Computed values

We ran r2SCAN meta-GGA on RhNbB3 [No. 63] and found that its nearest neighbours (B–B) is 1.81 Å, its nearest neighbours (Rh–B) is 2.19 Å and its nearest neighbours (Nb–B) is 2.44 Å.
When Fe14ZnAl [P4/mmm] is calculated with r2SCAN meta-GGA, the nearest neighbours (Fe–Fe) is 2.46 Å, the nearest neighbours (Fe–Zn) is 2.50 Å and the nearest neighbours (Fe–Al) is 2.52 Å.
When GaMgCsBr4 [No. 11] is calculated with r²SCAN+rVV10, the nearest neighbours (Mg–Br) is 2.46 Å, the nearest neighbours (Ga–Br) is 2.83 Å and the nearest neighbours (Cs–Br) is 3.55 Å.
When AlIrSr [No. 57] is calculated with r2SCAN meta-GGA, the nearest neighbours (Ir–Al) is 2.49 Å and the nearest neighbours (Sr–Ir) is 3.11 Å.
We ran r2SCAN meta-GGA on Mn2PdAl3 [P4/mmm] and found that its nearest neighbours (Mn–Al) is 2.64 Å and its nearest neighbours (Pd–Al) is 2.65 Å.
When haydeeite (Cu3MgO6H6Cl2) is calculated with r²SCAN+U+rVV10, the nearest neighbours (O–H) is 0.97 Å, the nearest neighbours (Cu–O) is 1.97 Å, the nearest neighbours (Mg–O) is 2.09 Å and the nearest neighbours (H–Cl) is 2.27 Å.
We ran r2SCAN meta-GGA on AlTiAu2 [No. 123] and found that its nearest neighbours (Au–Al) is 2.72 Å and its nearest neighbours (Au–Ti) is 2.86 Å.
When RbCoTiSe3 [P21/m] is calculated with r2SCAN meta-GGA, the nearest neighbours (Co–Se) is 2.37 Å, the nearest neighbours (Ti–Se) is 2.53 Å and the nearest neighbours (Rb–Se) is 3.38 Å.
When PuAuTlTe3 [No. 63] is calculated with r²SCAN+rVV10, the nearest neighbours (Au–Te) is 2.75 Å, the nearest neighbours (Pu–Te) is 3.06 Å and the nearest neighbours (Tl–Te) is 3.44 Å.
We ran r2SCAN meta-GGA on SrAg2Si2 [I4/mmm] and found that its nearest neighbours (Si–Si) is 2.33 Å, its nearest neighbours (Ag–Si) is 2.64 Å and its nearest neighbours (Sr–Si) is 3.31 Å.
When Na4TlBr5 [Immm] is calculated with r²SCAN+rVV10, the nearest neighbours (Na–Br) is 2.90 Å and the nearest neighbours (Tl–Br) is 3.08 Å.
When UMgCa2S6 [No. 14] is calculated with r2SCAN meta-GGA, the nearest neighbours (U–S) is 2.54 Å, the nearest neighbours (Mg–S) is 2.59 Å and the nearest neighbours (Ca–S) is 2.83 Å.
We ran r2SCAN meta-GGA on Zn3Au2Sr [No. 191] and found that its nearest neighbours (Au–Zn) is 2.70 Å and its nearest neighbours (Sr–Au) is 3.22 Å.
We ran r²SCAN+rVV10 on BiLaCs2S4 [No. 10] and found that its nearest neighbours (Bi–S) is 2.86 Å, its nearest neighbours (La–S) is 2.90 Å and its nearest neighbours (Cs–S) is 3.47 Å.
When weberite CrNiNa2F7 is calculated with r²SCAN+U, the nearest neighbours (Cr–F) is 1.91 Å, the nearest neighbours (Ni–F) is 1.96 Å and the nearest neighbours (Na–F) is 2.21 Å.
When NpCsBr6 [No. 166] is calculated with r²SCAN+rVV10, the nearest neighbours (Np–Br) is 2.68 Å and the nearest neighbours (Cs–Br) is 3.83 Å.
We ran r2SCAN meta-GGA on Ca3La2N4 [C2/m] and found that its nearest neighbours (La–N) is 2.34 Å and its nearest neighbours (Ca–N) is 2.46 Å.
When In6YLa5 [No. 71] is calculated with r2SCAN meta-GGA, the nearest neighbours (Y–In) is 3.26 Å and the nearest neighbours (La–In) is 3.35 Å.
When Na2VCl6 [P21/c] is calculated with r²SCAN+U, the nearest neighbours (V–Cl) is 2.30 Å and the nearest neighbours (Na–Cl) is 2.80 Å.
When Cu2PdMg3 [No. 164] is calculated with r2SCAN meta-GGA, the nearest neighbours (Mg–Cu) is 2.70 Å and the nearest neighbours (Mg–Pd) is 2.72 Å.
We ran r²SCAN+U on Rb3HgNi2F9 [P-3m1] and found that its nearest neighbours (Ni–F) is 2.00 Å, its nearest neighbours (Hg–F) is 2.28 Å and its nearest neighbours (Rb–F) is 2.95 Å.
When GaCuCOCl4 [No. 2] is calculated with r²SCAN+rVV10, the nearest neighbours (C–O) is 1.13 Å, the nearest neighbours (Cu–C) is 1.80 Å and the nearest neighbours (Ga–Cl) is 2.14 Å.
We ran r²SCAN+rVV10 on Sr2CaTe3 [Immm] and found that its nearest neighbours (Ca–Te) is 3.21 Å and its nearest neighbours (Sr–Te) is 3.29 Å.
We ran r²SCAN+rVV10 on AmI4 [No. 2] and found that its nearest neighbours (I–I) is 2.83 Å and its nearest neighbours (Am–I) is 3.09 Å.